DFT results

amorphous SiO2 with 4.1 OH per nm², band of the O-H stretch of hydrogen-bonded OH bonded to Hf and Si (one mode per cell) at the reacting site after the step O-H* + (O)2Hf(NEtMe)2* → (O)3Hf(NEtMe)* + HNEtMe (earlier: Hf(NEtMe)4 binds at O-H and loses NEtMe as HNEtMe, then the grafted group loses NEtMe as HNEtMe to another O-H), 1.5 nm² cell by DFT (PBEsol) (remark: such values missed their lab check in r2SCAN+rVV10; one small patch, and a learned potential made the glass; the product may have lower forms) -> harmonic frequency 3323 cm⁻¹